DFT results

rhombohedral CaAl2O(BO3)2 in R-3c / r2SCAN meta-GGA / wavenumber of the most intense infrared band 1273 cm^-1 / intensity of the strongest infrared line 4789 km/mol / IR intensity summed over all modes 9163 km/mol / highest infrared-active longitudinal optical mode frequency 1407 cm^-1
monoclinic GaAlCrF6 in C2 / r2SCAN+U and HSE06 / wavenumber of the most intense infrared band 565 cm^-1 / intensity of the strongest infrared line 492 km/mol / IR intensity summed over all modes 2779 km/mol / highest infrared-active longitudinal optical mode frequency 663 cm^-1
trigonal CaPtIrO6 in P-31c / r2SCAN and HSE06 / wavenumber of the most intense infrared band 531 cm^-1 / intensity of the strongest infrared line 4176 km/mol / IR intensity summed over all modes 8093 km/mol / highest infrared-active longitudinal optical mode frequency 674 cm^-1
SmBS3 in Pna21 / r2SCAN meta-GGA / wavenumber of the most intense infrared band 809 cm^-1 / intensity of the strongest infrared line 558 km/mol / IR intensity summed over all modes 2620 km/mol / highest infrared-active longitudinal optical mode frequency 897 cm^-1
NbO(PO4) in P4/n / r2SCAN meta-GGA / wavenumber of the most intense infrared band 1009 cm^-1 / intensity of the strongest infrared line 5413 km/mol / IR intensity summed over all modes 10534 km/mol / highest infrared-active longitudinal optical mode frequency 1227 cm^-1
tetragonal CuMg14ZnO16 in P4/mmm / r2SCAN and HSE06 / wavenumber of the most intense infrared band 396 cm^-1 / intensity of the strongest infrared line 9238 km/mol / IR intensity summed over all modes 19233 km/mol / highest infrared-active longitudinal optical mode frequency 704 cm^-1
monazite-type LaAsO4 in P21/c / r2SCAN meta-GGA / wavenumber of the most intense infrared band 773 cm^-1 / intensity of the strongest infrared line 675 km/mol / IR intensity summed over all modes 3994 km/mol / highest infrared-active longitudinal optical mode frequency 911 cm^-1
orthorhombic Ba4GaTaO8 in Cmmm / r2SCAN meta-GGA / wavenumber of the most intense infrared band 359 cm^-1 / intensity of the strongest infrared line 2915 km/mol / IR intensity summed over all modes 12828 km/mol / highest infrared-active longitudinal optical mode frequency 621 cm^-1
monoclinic Pr3Si2O8Cl in C2/c / r2SCAN meta-GGA / wavenumber of the most intense infrared band 913 cm^-1 / intensity of the strongest infrared line 1384 km/mol / IR intensity summed over all modes 9487 km/mol / highest infrared-active longitudinal optical mode frequency 1036 cm^-1
YAsTe in Pnma / r2SCAN+rVV10 and r2SCAN / wavenumber of the most intense infrared band 158 cm^-1 / intensity of the strongest infrared line 205 km/mol / IR intensity summed over all modes 692 km/mol / highest infrared-active longitudinal optical mode frequency 204 cm^-1
monoclinic BaRuO4 in P2_1/c / r2SCAN and HSE06 / wavenumber of the most intense infrared band 754 cm^-1 / intensity of the strongest infrared line 601 km/mol / IR intensity summed over all modes 3140 km/mol / highest infrared-active longitudinal optical mode frequency 867 cm^-1
monoclinic RbC2O2 in C2/m / r2SCAN meta-GGA / wavenumber of the most intense infrared band 1516 cm^-1 / intensity of the strongest infrared line 1427 km/mol / IR intensity summed over all modes 3123 km/mol / highest infrared-active longitudinal optical mode frequency 1624 cm^-1